Calculated properties

According to optB86b-vdW, BaMg2PtSi (I4mm) has a volume of 23.1 Å³/atom.
According to PET-OMat-S (machine-learned potential), ZrTiVO (Immm) has a volume of 14.9 Å³/atom.